{"formula": "TiAgZn3P4", "sg": "P-43m", "case": "S_P center, 1 of 16 replaced", "xc": "DFT-LDA", "remark": "doubtful", "density of states within about 0.4 eV of the Fermi energy [states/eV per atom]": 0.308}
{"formula": "Li2AgIn", "sg": "F-43m", "case": "neutral Ag_Li center (next to 4 Ag and 4 Li), 32 atoms/cell", "xc": "r²SCAN", "density of states within about 0.4 eV of the Fermi energy [states/eV per atom]": 0.318}